First-principles data

- AgSb2 (space group P-3m1): r2SCAN+rVV10 (ρλ)_max (worst transport axis) 12.8 ×10⁻¹⁶ Ω m²
- ZnTl3Rb3F8 (space group R-3m, No. 166): r2SCAN shifted to the HSE06 gap RI (long-wavelength limit) 1.65, optical dielectric constant 2.73, n at 589 nm 1.69, Δn (long-wavelength limit) 0.009, double refraction for 589 nm light 0.015, Abbe value 29
- Mo2ZnO4 (space group P-1, No. 2): r2SCAN+U formation energy from the elements -1.76 eV per atom
- Rh6ScGe4 (space group P-6m2, No. 187): r2SCAN (remark: metallic, and in good metals electrons carry most of the heat) Pugh ratio (K/G) 2.67, longitudinal speed of sound 5.62 km s⁻¹, S-wave velocity V_S 2.81 km s⁻¹, average elastic wave velocity v_m 3.15 km s⁻¹, characteristic Debye temperature Θ 380 K, minimum lattice thermal conductivity 1.0 W/(m K)
- Mn5Zr2B4 (space group Fmmm, No. 69): r2SCAN maximum local spin magnetic moment μ_spin within a sphere 3.01 μB, energy difference E_non-AM − E_AM between the most stable non-altermagnetic and altermagnetic orders -116 meV per magnetic atom
- Cu4Pd8Sr (space group I4/mmm, No. 139): r2SCAN (ρλ)_max (worst transport axis) 17.2 ×10⁻¹⁶ Ω m²
- IrMgBiO6 (space group P-31c, No. 163): r2SCAN average net Bader charge per Bi atom 2.38 e, average net Bader charge per Mg atom 1.78 e, average net Bader charge per Ir atom 2.19 e, average net Bader charge per O atom -1.06 e
- SnInZn4 (space group F-43m, No. 216): r2SCAN Sn 5s PDOS per atom integrated over occupied states 1.8, barycentre of the filled part of the Sn 5s band referenced to the Fermi energy -6.83 eV, Sn 5p PDOS per atom integrated over occupied states 3.1, barycentre of the filled part of the Sn 5p band referenced to the Fermi energy -3.84 eV
- Pt8NiCo2 (space group C2/m, No. 12): r2SCAN average net Bader charge per Co atom 0.69 e, average net Bader charge per Ni atom 0.52 e, average net Bader charge per Pt atom -0.24 e
- AlY6Te5 (space group C2/m, No. 12): r2SCAN+rVV10 second-order elastic constant C11 106 GPa, second-order elastic constant C12 33.2 GPa, second-order elastic constant C13 47.0 GPa, second-order elastic constant C22 105 GPa, second-order elastic constant C23 47.3 GPa, second-order elastic constant C33 90.1 GPa
- Ti2PaLi2S6 (space group C2/m, No. 12): HSE06 calculated E_g^dir 0.42 eV
- GaZnRh (space group Pmmm, No. 47): r2SCAN second-order elastic constant C11 295 GPa, second-order elastic constant C12 105 GPa, second-order elastic constant C13 77.4 GPa, second-order elastic constant C22 267 GPa, second-order elastic constant C23 40.0 GPa, second-order elastic constant C33 213 GPa
- Sr2Cu2HfSe5 (space group C2/m): r2SCAN G 26.8 GPa, Young's modulus 68.5 GPa, Poisson ratio (ν) 0.28, density ρ 6.21 g/cm3, bulk modulus under hydrostatic loading 51.1 GPa, universal anisotropy 0.73
- NaRh(CO3)2 (space group R-3): r2SCAN with spin–orbit coupling valence-band spin-splitting energy 0.00 meV, valence-band spin-splitting coefficient α 0.00 eV Å, conduction-band spin splitting 0.00 meV, SOC-induced spin-splitting parameter α (conduction band) 0.00 eV Å
- CrPSe3 (space group P21/m, No. 11): HSE06 calculated E_g^dir 1.06 eV
- YCoIn5 (space group P4/mmm): r2SCAN G 40.4 GPa, Young's modulus 103 GPa, Poisson ratio (ν) 0.28, density ρ 7.79 g/cm3, bulk modulus under hydrostatic loading 76.7 GPa, universal anisotropy 0.08
- Mn2HoSi2 (space group I4/mmm, No. 139): r2SCAN (ρλ)_max (worst transport axis) 19.7 ×10⁻¹⁶ Ω m²
- Rb2AgGdF6 (space group Fm-3m): r2SCAN magnetic moment at the Gd site 6.82 μB
- NiLaGe2Si (space group I4mm, No. 107): r2SCAN G 58.4 GPa, Young's modulus 148 GPa, Poisson ratio (ν) 0.26, density ρ 6.79 g/cm3, bulk modulus under hydrostatic loading 105 GPa, universal anisotropy 0.10
- Ti4AgGa5 (space group P4/mmm): r2SCAN R(450 nm) 48 %, R(550 nm) 48 %, R(633 nm) 52 %, R(650 nm) 53 %
- PtCoTi2 (space group P2/m, No. 10): r2SCAN with spin–orbit coupling MAE per unit volume 0.42 MJ/m³, magnetic anisotropy ΔE 0.15 meV per magnetic atom, spin magnetization μ₀M 0.06 T
- Ru(Se2O5)(SeO4) (space group Cc): r2SCAN second-order elastic constant C44 33.5 GPa, second-order elastic constant C55 36.0 GPa, second-order elastic constant C66 17.8 GPa, second-order elastic constant C15 1.2 GPa, second-order elastic constant C25 -7.5 GPa, second-order elastic constant C35 -0.8 GPa
- Li4Fe5Sb3O16 (space group Cm): r2SCAN+U convex hull distance ΔE_hull 62 meV/atom, density ρ 5.00 g/cm3, energy of formation including the spin-orbit interaction -1.783 eV per atom
- La2OS2 (space group Pnma, No. 62): r2SCAN pressure derivative of the band gap -39.7 meV/GPa, calculated band gap volume deformation potential 2.39 eV, calculated V(∂E_g^dir/∂V) 2.39 eV, bulk modulus under hydrostatic loading 60.3 GPa